Computed values

formula & symmetry & functional & DFT band gap in the half-Heusler structure [eV] \\
\hline
orthorhombic CaNaSb & #62 & the relaxation of a second structure type (r²SCAN) & 1.94 \\